Zn$_{4}$In$_{3}$Ge$_{4}$Te$_{12}$ (0001) (P3m1)
functional: r2SCAN+rVV10
surface energy per unit area: 0.25 J/m²

Pt$_{2}$CuAl (112) (I4/mmm)
functional: r2SCAN+rVV10
surface energy per unit area: 1.98 J/m²